Calculated properties

PBE0-D3(BJ)/SMD//B3LYP-D4 with no outer waters run on aqueous conversion of [In(C2O4)2(H2O)2]⁻ (distorted octahedral, singlet, ligand bound by 4 carboxyl O) to [In(C2O4)2(H2O)3]⁻ (pentagonal bipyramidal, singlet, ligand bound by 4 carboxyl O), balanced by liquid water; ligand, in any protonation state: oxalate (remark: not checked against measurements) finished: standard free energy change ΔG° at 25 °C = 18.5 kJ/mol
rev-vdW-DF2 run on Cu(111) (clean surface), ordered monolayer of the phosphonic acid C6H7O3P (R-PO(OH)2 → RPO3* + H2, R = phenyl), coverage 5.21 molecules nm⁻², 2 per surface cell (remark: includes a rearrangement of the surface; without spin, though the layer may be magnetic) finished: average number of molecule–surface bonds = 5 per molecule, average O–Cu bond length (molecule–surface) = 2.02 Å
HSE06 ΔSCF on r2SCAN+rVV10 geometries run on clean monoclinic HfO2(001) slab, surface O atom (bonded to 2 Hf, and to Si of the adsorbate; 0.1 Å above the adsorbate-free surface's top heavy atom) beside reacted SiH4 (split into SiH3 (on Hf and O) and H (on Hf)), adsorption density 0.95 nm⁻² (remark: its lab check passed, but had no case like this; the surface is metastable, as it has a lower form; other products may be lower) finished: O 1s XPS peak position on a binding-energy scale zeroed at the adsorbate-free surface's vacuum level and calibrated with one measured line = 537.47 eV, XPS chemical shift of O 1s from the substrate component = 1.43 eV
r2SCAN run on amorphous InGaZnO4 cooled from the melt at 270 K/ps, In atom (bonded to 5 O; 2.60 Å from the defect) at an O vacancy (charge +2; the missing O was bonded to 2 In and 2 Zn; nearest metals Zn at 1.6 Å, Zn at 1.9 Å, In at 2.5 Å, In at 2.6 Å and Ga at 3.0 Å) (remark: not checked against measurements; a learned potential made the glass; includes a lasting rearrangement of the glass; without the cell's charged background, about 0.2 eV higher per unit of positive charge; with the core hole its sign may differ) finished: In 1s binding energy shift in the initial-state approximation, relative to the In mean in the pristine film = 0.14 eV, initial-state indium 1s core-electron binding energy minus that of the same atom without the defect = -0.03 eV
r2SCAN+rVV10 with PBEsol's Born charges and ε∞ run on anatase TiO2 supercell of 16 formula units with 2 Ti replaced by In and 1 O vacancy, lowest arrangement found, stress-free, space group Pm, the ideal anatase cell's axes a ≤ b, single domain at 0 K and fixed strain (remark: this method missed its lab check) finished: secant permittivity along b between ±1 MV/cm = 62.7, electric-field-induced polarisation in the b direction under 1 MV/cm = 5.46 μC/cm2, stored energy density U under an electric field of 1 MV/cm along b = 2.63 J/cm³
PBE0-D3(BJ)//ωB97X-D3(BJ) run on gaseous AlMe2(NMe2), name: (dimethylamido)dimethylaluminium (remark: not checked against measurements; the ion is at best metastable) finished: adiabatic electron affinity E_ea = -0.13 eV, anion VDE = 0.51 eV
optB88-vdW//rev-vdW-DF2 run on the reaction CH3C(CH2)OH* → CH3C(CH)OH* + H* on Ni/Si-terminated NiSi(111) (remark: not checked against measurements) finished: Δ_rE for separately adsorbed species = 0.01 eV
scalar-relativistic r2SCAN run on pair of neutral Zn and I atoms in vacuum, lowest of the calculated electronic states finished: HOMO energy at 0.7 Å = -2.17 eV, HOMO energy at 0.8 Å = -2.00 eV, HOMO energy at 0.9 Å = -2.24 eV, HOMO energy at 1 Å = -2.60 eV, HOMO energy at 1.1 Å = -3.00 eV, HOMO energy at 1.2 Å = -3.38 eV